transition-state theory on r2SCAN+rVV10 gives the reaction C5H5* → C5H4* + H* (ligand's decomposition on a metal; following CpH → C5H5* + H) on uncovered Mo(110) surface (1.12 nm² slab cell) a log₁₀ of the first-order rate constant for barrier crossing at 100 °C, in s⁻¹ of 3.2, a log₁₀ of the first-order rate constant for barrier crossing at 200 °C, in s⁻¹ of 5.4, a log₁₀ of the first-order rate constant for barrier crossing at 300 °C, in s⁻¹ of 6.8 and a log₁₀ of the first-order rate constant for barrier crossing at 400 °C, in s⁻¹ of 7.8.
transition-state theory on rev-vdW-DF2//r2SCAN+rVV10 gives the reaction O-SiH2(NHtBu)* → O-SiH2(NH2)* + Me2C=CH2 (alkene elimination; following O-H* + SiH2(NHtBu)2 → O-SiH2(NHtBu)* + tBuNH2; the grafted Si is bonded to one O of the surface) on hydroxylated (101) surface of α-cristobalite SiO2, 4.9 OH nm⁻², all single silanols (1.63 nm² slab cell) (remark: not checked against measurements) a log₁₀ of the first-order rate constant for barrier crossing at 100 °C, in s⁻¹ of -8.7, a log₁₀ of the first-order rate constant for barrier crossing at 200 °C, in s⁻¹ of -4.1, a log₁₀ of the first-order rate constant for barrier crossing at 300 °C, in s⁻¹ of -1.1 and a log₁₀ of the first-order rate constant for barrier crossing at 400 °C, in s⁻¹ of 1.1.
transition-state theory on r2SCAN+rVV10 gives the reaction Cl* + H* → HCl(g) (recombinative desorption) at neighbouring atoms of two dimers in one row (Si-Cl and Si-H) on otherwise clean Si0.75Ge0.25(001)-(2×1) coherently strained to Si (−1.0% strain) (2.36 nm² slab cell) (remark: this method missed its lab check on barriers; one random arrangement of the alloy; the products lie above the transition state; the saddle may be that of another motion) a log₁₀ of the first-order rate constant for barrier crossing at 400 °C, in s⁻¹ of -3.0, a log₁₀ of the first-order rate constant for barrier crossing at 600 °C, in s⁻¹ of 1.0, a log₁₀ of the first-order rate constant for barrier crossing at 800 °C, in s⁻¹ of 3.6 and a log₁₀ of the first-order rate constant for barrier crossing at 1000 °C, in s⁻¹ of 5.3.
transition-state theory on rev-vdW-DF2//r2SCAN+rVV10 predicts that the ligand transfer O* + TiF4 → O-TiF3* + F*, which hands F to a top Hf atom (originally bonded to 6 O) on pristine monoclinic HfO2(-111) (lateral cell area of 1.31 nm²) (remark: not checked against measurements; a higher saddle may lie on the way; the barrier may be largely the molecule's release from another site) has a log10 of the surface reaction rate constant in s⁻¹ at 150 °C, from the adsorbed state of 11.0, a log10 of the surface reaction rate constant in s⁻¹ at 250 °C, from the adsorbed state of 11.5 and a log10 of the surface reaction rate constant in s⁻¹ at 350 °C, from the adsorbed state of 11.9.
transition-state theory on ωB97M-V//r2SCAN+rVV10 gives the reaction NH3(g) → NH2* + H* (dissociative adsorption; NH2 goes to the Ga atom and H to the N atom) at two bonded surface atoms (bare Ga and bare N) on clean GaN:In (10-10) (one In on the closest like outermost-layer site not bonded to the site of interest) (1.32 nm² slab cell) (remark: r2SCAN+rVV10 missed its lab check on barriers; the adsorbed state is at another site) a log10 of the surface reaction rate constant in s⁻¹, starting from the adsorbed state, at 700 °C of 8.7, a log10 of the surface reaction rate constant in s⁻¹, starting from the adsorbed state, at 900 °C of 9.5 and a log10 of the surface reaction rate constant in s⁻¹, starting from the adsorbed state, at 1100 °C of 10.1.
transition-state theory on HSE06-D3(BJ)//r2SCAN+rVV10 predicts that the reaction SiH3CH3(g) → SiH3* + CH3* (dissociative adsorption) at the two atoms of one dimer (bare Si and bare Si) on Si(001)-(2×1):H surface, apart from the reacting sites (2.36 nm² slab cell) (remark: r2SCAN+rVV10 missed its lab check on barriers) has a log10 of the surface reaction rate constant in s⁻¹, starting from the adsorbed state, at 800 °C of 6.6 and a log10 of the surface reaction rate constant in s⁻¹, starting from the adsorbed state, at 1000 °C of 7.5.
transition-state theory on r2SCAN+rVV10 gives the reaction Ge (second layer) + Si (top layer) → Ge (top layer) + Si (second layer) (direct exchange between the top two layers; the two bonded atoms swap places directly, with no adatom or vacancy to help) on H-terminated Si(001)-(2×1) under −1.5% in-plane strain (2.29 nm² slab cell) (remark: not checked against measurements; a spin crossing wasn't calculated; a structure isn't fully relaxed) a log₁₀ of the first-order rate constant for barrier crossing at 400 °C, in s⁻¹ of -11.3, a log₁₀ of the first-order rate constant for barrier crossing at 600 °C, in s⁻¹ of -5.5, a log₁₀ of the first-order rate constant for barrier crossing at 800 °C, in s⁻¹ of -1.8 and a log₁₀ of the first-order rate constant for barrier crossing at 1000 °C, in s⁻¹ of 0.7.
transition-state theory on HSE06-D3(BJ)//r2SCAN+rVV10 gives the reaction Ge (adatom) + Ga (top layer) → Ge (top layer) + Ga (adatom) (an adatom's exchange into the top layer) on bare GaN(10-10) surface (1.32 nm² slab cell) (remark: not checked against measurements) a log₁₀ of the first-order rate constant for barrier crossing at 700 °C, in s⁻¹ of 5.5, a log₁₀ of the first-order rate constant for barrier crossing at 900 °C, in s⁻¹ of 6.7 and a log₁₀ of the first-order rate constant for barrier crossing at 1100 °C, in s⁻¹ of 7.6.